DFT results

PBE predicts that the (10-10) surface of CoNi2Si6 (P-3m1) (6.6 Å film) has a mean NN distance of 2.301 Å, a slab thickness between the outermost nuclei of 5.391 Å and a minimum nearest-neighbour distance of 2.247 Å. r2SCAN gives the (010) facet of gamma-yttrium pyrosilicate (10.8 Å slab) a mean NN distance of 1.731 Å, a slab thickness between the outermost nuclei of 9.816 Å and a minimum nearest-neighbour distance of 1.611 Å. PBE predicts that a (001)-oriented film of AlAs (aluminum arsenide) (≈8 Å thick, Al → In substitution at the outermost Al sites) has a mean NN distance of 2.652 Å, an out-of-plane distance between the outermost atoms of 5.599 Å and a distance from a substituent to the closest unsubstituted atom of the slab of 2.652 Å. r2SCAN predicts that the (112̄0) facet of AlTaCSi (R3m) (9.1 Å slab) has a mean NN distance of 2.154 Å, a slab thickness between the outermost nuclei of 7.860 Å and a minimum nearest-neighbour distance of 1.972 Å. PBE predicts that the (001) facet of α-gallium (9.3 Å slab) has a mean NN distance of 2.559 Å, a slab thickness between the outermost nuclei of 6.853 Å and a minimum nearest-neighbour distance of 2.547 Å. PBE gives the (110) facet of chalcopyrite silver thiogallate (I4̄2d) (4.1 Å slab) a mean NN distance of 2.286 Å, a slab thickness between the outermost nuclei of 3.134 Å and a minimum nearest-neighbour distance of 2.221 Å. PBEsol gives the (110) facet of WAlAs (I4mm) (7.0 Å slab) a mean NN distance of 2.590 Å, a slab thickness between the outermost nuclei of 4.957 Å and a minimum nearest-neighbour distance of 2.513 Å. r2SCAN gives the (101) facet of tetragonal germania (7.3 Å slab) a mean NN distance of 1.786 Å, a slab thickness between the outermost nuclei of 6.660 Å and a minimum nearest-neighbour distance of 1.745 Å. PBEsol gives the (112̄0) facet of HfZrN₂ (P6̄m2) (6.3 Å slab) a mean NN distance of 2.126 Å, a slab thickness between the outermost nuclei of 4.699 Å and a minimum nearest-neighbour distance of 2.059 Å. PBEsol predicts that the (112̄0) facet of GeSiCSn (R3m) (3.7 Å slab) has a mean NN distance of 2.004 Å, a slab thickness between the outermost nuclei of 2.891 Å and a minimum nearest-neighbour distance of 1.789 Å. PBEsol gives the (010) surface of Ge2STe (Cm) (6.0 Å film) a mean NN distance of 2.485 Å, a slab thickness between the outermost nuclei of 4.141 Å and a minimum nearest-neighbour distance of 2.227 Å. PBEsol predicts that the (112̄0) facet of MgCdZn₃S₅ (R3m) (5.8 Å slab) has a mean NN distance of 2.303 Å, a slab thickness between the outermost nuclei of 4.481 Å and a minimum nearest-neighbour distance of 2.235 Å. PBE+D3(BJ) gives a sheet of Zr2S2SeTe (Pm) (3 layers) a mean NN distance of 2.628 Å, an out-of-plane distance between the outermost atoms of 15.58 Å and an average layer spacing d_avg of 6.125 Å. r2SCAN gives the (010) facet of monoclinic KO₃Cl (11.2 Å slab) a mean NN distance of 1.732 Å, a slab thickness between the outermost nuclei of 10.62 Å and a minimum nearest-neighbour distance of 1.474 Å. PBEsol predicts that the (001) facet of delta′-dititanium nitride (6.6 Å slab) has a mean NN distance of 2.034 Å, a slab thickness between the outermost nuclei of 4.632 Å and a minimum nearest-neighbour distance of 1.978 Å. PBE+D3(BJ) predicts that a two-dimensional (2D) nanosheet of BiSbSeTe₂ (C2/m) (N = 2 layers) has a mean NN distance of 2.988 Å, an out-of-plane distance between the outermost atoms of 17.08 Å and an average layer spacing d_avg of 9.918 Å. PBE gives the (010) facet of orthorhombic magnesium silicon nitride (6.5 Å slab) a mean NN distance of 1.781 Å, a slab thickness between the outermost nuclei of 5.295 Å and a minimum nearest-neighbour distance of 1.649 Å. PBEsol predicts that the (001) facet of beta-iron monoboride (Pnma) (7.9 Å slab) has a mean NN distance of 1.910 Å, a slab thickness between the outermost nuclei of 6.938 Å and a minimum nearest-neighbour distance of 1.678 Å. PBEsol predicts that the (110) facet of ScNbGa₂ (P4/mmm) (10.2 Å slab) has a mean NN distance of 2.812 Å, a slab thickness between the outermost nuclei of 8.544 Å and a minimum nearest-neighbour distance of 2.724 Å. PBE predicts that a (100)-oriented film of Cu₂Sb (dicopper antimonide) (≈8 Å thick, Cu → Mn substitution at the outermost Cu sites) has a mean NN distance of 2.631 Å, an out-of-plane distance between the outermost atoms of 6.641 Å and a distance from a substituent to the closest unsubstituted atom of the slab of 2.602 Å. r2SCAN predicts that the (110) facet of ZrTiO₄ (zirconium titanate) (C2/m) (11.0 Å slab) has a mean NN distance of 1.881 Å, a slab thickness between the outermost nuclei of 10.10 Å and a minimum nearest-neighbour distance of 1.746 Å. PBEsol predicts that the (001) facet of ZrTa₂C₃ (I4/mmm) (6.8 Å slab) has a mean NN distance of 2.187 Å, a slab thickness between the outermost nuclei of 4.663 Å and a minimum nearest-neighbour distance of 2.110 Å. PBE predicts that the (11-20) surface of PbSnSeTe (R3m) (4.5 Å film) has a mean NN distance of 2.850 Å, a slab thickness between the outermost nuclei of 2.282 Å and a minimum nearest-neighbour distance of 2.767 Å. PBE+D3(BJ) gives a sheet of LiCuBr2 (P-4m2) (4 layers) a mean NN distance of 2.481 Å, an out-of-plane distance between the outermost atoms of 18.46 Å and an average layer spacing d_avg of 5.210 Å. PBEsol gives the (100) facet of ZrPtSi₂ (Pmn2₁) (8.1 Å slab) a mean NN distance of 2.526 Å, a slab thickness between the outermost nuclei of 6.271 Å and a minimum nearest-neighbour distance of 2.454 Å. r2SCAN gives the (112̄0) facet of NiCuAl₃ (P3̄m1) (8.1 Å slab) a mean NN distance of 2.407 Å, a slab thickness between the outermost nuclei of 6.390 Å and a minimum nearest-neighbour distance of 2.376 Å. r2SCAN predicts that the (010) facet of BaSnS₂ (P2₁/c) (6.0 Å slab) has a mean NN distance of 2.679 Å, a slab thickness between the outermost nuclei of 3.078 Å and a minimum nearest-neighbour distance of 2.527 Å. PBE+D3(BJ) gives a two-dimensional (2D) nanosheet of HfSnS₂Se₂ (P2/m) (1 layer thick) a mean NN distance of 2.602 Å, an out-of-plane distance between the outermost atoms of 3.297 Å, a cell length a of 3.661 Å and a unit-cell edge length b of 6.497 Å. PBEsol predicts that the (010) facet of B₄N₃P (Cm) (6.8 Å slab) has a mean NN distance of 1.564 Å, a slab thickness between the outermost nuclei of 6.476 Å and a minimum nearest-neighbour distance of 1.427 Å. PBE predicts that the (111) surface of NaTl-type LiCd (Fd-3m) (7.8 Å film) has a mean NN distance of 2.778 Å, a slab thickness between the outermost nuclei of 6.468 Å and a minimum nearest-neighbour distance of 2.717 Å. PBE gives the (100) facet of K2NiF4-type cesium tetrachlorocadmate (13.4 Å slab) a mean NN distance of 2.882 Å, a slab thickness between the outermost nuclei of 11.05 Å and a minimum nearest-neighbour distance of 2.541 Å. PBE predicts that the (110) facet of In₂TeSe (P4/mmm) (6.1 Å slab) has a mean NN distance of 2.921 Å, a slab thickness between the outermost nuclei of 3.567 Å and a minimum nearest-neighbour distance of 2.759 Å.